DFT results

compound & space group & case & functional & remark & net spin moment of the cell [μB] & largest spin moment on one atom [μB] \\
\hline
trigonal Bi₂Mn₂Ca & P-3m1, trigonal & neutral vacant Mn site, 30-atom cell & DFT-PBEsol & doubtful: the moment doesn't fit the electron count, so bands are partly filled on this k-mesh & 4.284 & 3.984 \\